* a 4-atom In cluster on Ru(0001), with a full layer of H in fcc hollows, lowest heaped or upright form: r2SCAN+rVV10 shortest In-In distance within the cluster 3.10 Å, shortest distance to a surface H atom 2.20 Å, net Bader charge on the cluster 1.40 e, net Hirshfeld spin moment on the cluster 0.0 μB, adhesion energy against the free cluster frozen in this shape (positive if bound) 5.49 eV
* a-In–Ga–Zn–O with cation ratio In:Ga:Zn = 4:2:3, Zn atom (bonded to 4 O at 1.92 to 2.04 Å), defect-free, quenched sample 1: HSE06 on r2SCAN geometries (remark: such values missed their lab check; a learned potential made the glass) quadrupole coupling C_Q of ⁶⁷Zn 17.2 MHz
* Zr(NEtMe)4 adsorbed on dried amorphous SiO2, with strained, exposed Si and 1.4 free OH per nm², coverage 0.69 per nm², intact: RPBE-D3//r2SCAN+rVV10 (remark: the same calculation in r2SCAN+rVV10 missed its lab check; one small patch, and a learned potential made the glass; the surface is metastable, as it has a lower form; at best metastable, as a reacted form is lower in r2SCAN+rVV10) adsorption energy (negative if bound) -2.52 eV
* amorphous InGaZnO4 (cooled at 270 K/ps), O atom (bonded to 2 In and 1 Ga; 3.07 Å from the defect) at an O vacancy holding two H (charge 0; as two H on metals; the missing O was bonded to 2 In and 1 Ga; nearest metals Ga at 1.8 Å, In at 2.3 Å, Zn at 2.8 Å, In at 2.9 Å and Zn at 3.5 Å): HSE06 on r2SCAN geometries (remark: such values missed their lab check; a learned potential made the glass; includes a lasting rearrangement of the glass) quadrupole coupling C_Q of ¹⁷O 5.98 MHz
* hydroxylated (-111) surface of monoclinic ZrO2, with 4.5 bridging OH groups per nm², reaction O-H* + Hf(NMe2)4 → O-Hf(NMe2)3* + HNMe2 (Hf(NMe2)4 = tetrakis(dimethylamido)hafnium) at a full inhibitor layer of trimethoxy(propyl)silane (bound by Si(nPr)(OMe)3 + H* → SiC5H13O2* + CH4O; 2.3 per nm²), 1.33 nm² cell, gas at 10 Pa: transition-state theory on rev-vdW-DF2//r2SCAN+rVV10 (remark: not checked against measurements; from a constrained structure, not a true saddle; with estimated vibrations) Arrhenius activation energy of the reaction from the adsorbed state (250 °C) 3.95 eV, log10 of the rate constant of the reaction from the adsorbed state in s⁻¹ (250 °C) -31.0, log10 of the reaction probability per collision (250 °C) -46.1
* non-crystalline Ga2O3, Ga atom (neighbours O at 1.83, 1.91, 1.97, 1.98 and 1.98 Å; nearest metal Ga at 2.72 Å; 4.62 Å from the defect) at an O vacancy (charge +1; the missing O was bonded to 3 Ga; nearest metals Ga at 1.7 Å, Ga at 2.1 Å, Ga at 2.4 Å, Ga at 2.6 Å and Ga at 3.3 Å): DFT-r2SCAN (remark: a learned potential made the glass; this form is never the stable one in HSE06) net s spin on the atom (in its PAW sphere) 0.002 electrons, net p spin on the atom (in its PAW sphere) 0.002 electrons, net d spin on the atom (in its PAW sphere) 0.001 electrons
* Si(100)-(2×1), with one H on each dimer atom, reaction Si-H* + Hacac → Si-acac* + H2 (Hacac = acetylacetone (enol)), 1.18 nm² cell, gas at 10 Pa: transition-state theory on r2SCAN+rVV10 (remark: not checked against measurements) log10 of the prefactor of desorption of the gaseous product in s⁻¹ (250 °C) 12.4, log10 of the rate constant of desorption of the gaseous product in s⁻¹ (250 °C) 12.6
* ordinary Si–Si bond with additional F in the vicinity of the interface of SiO2 with (001) silicon (model 3), 1.6 Å into the Si from interface 1: DFT-HSE06 (remark: one site in one model; the passivant doesn't stay bonded at the defect; the defect moves or rebonds away from this site) net spin moment (charge state +1) 0.00 μB, length of the F atom's shortest bond, to Si (charge state +1) 1.601 Å, intrinsic atomic orbital (IAO) charge of the F atom (charge state +1) -0.54 e
* β-Si3N4(0001) surface terminated with 6.0 OH nm⁻² and 6.0 NH nm⁻², reaction O-H* + HfI4 → O-HfI3* + HI, 1.50 nm² cell: HSE06-D3(BJ)//r2SCAN+rVV10 (remark: not checked against measurements; the slab has a lower form) reaction energy (from the separated reactants to the adsorbed products) -1.08 eV, reaction energy (from the separated reactants to the separated products) -0.57 eV, desorption energy of the gaseous product 0.52 eV
* polar orthorhombic (Pca21) HfO2, (001) film at -2% biaxial strain, lowest unconstrained path found for polarization reversal in 32 formula units: r2SCAN+rVV10 volume per cation site (at the transition state) 32.23 Å³, calculated band gap (at the transition state) 5.0 eV
* single Sb adatom on a free-standing pristine InSe monolayer, at the transition state for passing through: r2SCAN+rVV10 distance from the sheet's mid-plane 0.57 Å, Bader charge of Sb -0.07 e, Hirshfeld moment of Sb 0.41 μB, net spin moment 1 μB, shortest Sb-Se distance 2.58 Å, shortest Sb-In distance 2.81 Å
* reaction CH2C(N)CH2O* + O* → CH2C(N)CHO* + OH* on the Cu(111) surface: optB88-vdW//rev-vdW-DF2 (remark: the same calculation in rev-vdW-DF2 missed its lab check) activation barrier from the separately adsorbed reactants 1.03 eV
* halite-type AlN with scandium replacing 41.7% of the host cations, stress-free, one quasi-random Al28Sc20N48 cell: HSE06 on r2SCAN+rVV10 geometries (remark: not checked against measurements) highest filled level relative to the wurtzite phase's (aligned at the anions) 1.10 eV, lowest empty level relative to the wurtzite phase's (aligned at the anions) -0.87 eV
* monoclinic (P21/c) ZrO2 with Sn on 3.12% of the cation sites and uncompensated vacancies on 1.56% of the O sites, stress-free, one quasi-random Zr31SnO63 cell: DFT-PBEsol (remark: not checked against measurements) energy relative to the polar Pca21 phase -39.7 meV per formula unit
* CH3* dissociation to CH2* and H* on the Mo(110) surface at a precoverage of 5.3 CH3 nm⁻², 1.12 nm² cell: r2SCAN+rVV10//rev-vdW-DF2 (remark: the same calculation in rev-vdW-DF2 missed its lab check on clean surfaces' barriers; the layer rearranges into a higher form than its reference, and a lower one may exist) reverse activation barrier from the separately adsorbed products 1.17 eV
* reaction AlCpI* → AlI* + (Cp)* on Al-terminated θ-CuAl2(001): harmonic transition-state theory on r2SCAN+rVV10//rev-vdW-DF2 (remark: the same calculation in rev-vdW-DF2 missed its lab check on barriers) log10 of the forward rate constant in s⁻¹ (200 °C) 9.4, log10 of the forward rate constant in s⁻¹ (300 °C) 9.6, log10 of the forward rate constant in s⁻¹ (400 °C) 9.7, log10 of the backward rate constant in s⁻¹ (300 °C, per site at unit coverages) 9.8